Simulation summary

## tetragonal KPt2P2 in I4/mmm, no. 139
r²SCAN results
width of the hyperbolic range of photon energy: 1.03 eV
chroma C*: 12
lightness L*: 59
redness a*: 5
yellowness b*: -11
least plasma energy over polarisations: 1.07 eV